Crystal & Symmetry & Case & Method & Result \\
\hline
Cs$_{2}$AgAuTe$_{2}$ & P$\bar{6}$m2 & under uniaxial strain of -0.5% in the [0001] direction & DFT (PBEsol) & minimum optical phonon frequency ω$_{min}$ at the Γ point (imaginary modes negative) 31.64 1/cm \\
CaGa$_{4}$ & I4/mmm & cell parameters taken from BaGa$_{4}$ & DFT (r2SCAN) & (ρλ)_c 26.67 10⁻¹⁶ Ω m² \\
Zr3W & Immm & - & HSEsol+SOC & cell volume per atom 21 Å³/atom \\
Fe3GaAl2 & P4/mmm & - & vdW-DF-cx & calculated band gap 0.0 eV \\
La$_{2}$NiIr & Cm & - & hybrid DFT (HSE06) & density of states within about 0.4 eV of the Fermi energy 0.756 states/eV per atom; max. Γ phonon freq. (computed cell) 264.1 1/cm; ΔE$_{mix}$ vs. R$\bar{3}$m LaIr and R$\bar{3}$m LaNi -32.68 meV per atom \\
Ag$_{2}$LaPtGa & I4mm & - & rVV10 & cell volume per atom 22 Å³/atom \\
ZrSnPtS$_{6}$ & Cm & - & r2SCAN+D3(BJ) & E$_{form}$ -1.0 eV/atom \\
NbPt2Zn3 & P4/mmm & - & DFT (PBEsol) & cell volume per atom 15 Å³/atom \\